HSE06 hybrid DFT predicts that SrNiS2O [Cmcm] has a computed band gap of 0.00 eV.
r2SCAN50 gives In₄AlAs₃Sb₂ [Imm2, no. 44] a computed band gap of 2.66 eV.
DFT (PBEsol) gives Ca₆AlSnO₂ [Fm-3m, no. 225] (ε_biax = +1.5% in the (001) plane) a computed band gap of 0.00 eV.
DFT-LDA predicts that C₂H₅F₆N₂Sb [P2₁/c, no. 14] has a computed band gap of 4.21 eV.
HSE06 hybrid DFT predicts that InMnVF6 [P312] (-2.4% uniaxial strain along [11-20]) has a computed band gap of 3.10 eV.
HSE06 hybrid DFT gives CTe2 [Cmce] (at 2 GPa) a computed band gap of 0.00 eV.
N12 gives layered perovskite strontium pyroniobate [Cmc2₁, no. 36] a computed band gap of 2.72 eV. In the lab, it shows a band gap of 3.9 eV (layered perovskite).
PBE0 predicts that C4H4As8 [P21/c] has a computed band gap of 1.60 eV.
OFR2 gives Mg2Fe2Ge2N [C2/m] a computed band gap of 0.00 eV.
DFT-LDA gives Sc₈AsP₃Te₄ [R-3m, no. 166] (in the Sc₈AsP₃Se₄ lattice) a computed band gap of 0.00 eV.
SCAN+rVV10 predicts that Ag₅Al₄ [Immm, no. 71] has a computed band gap of 0.00 eV.
DFT-LDA gives HfTi₃P₂ [I4mm, no. 107] a computed band gap of 0.00 eV.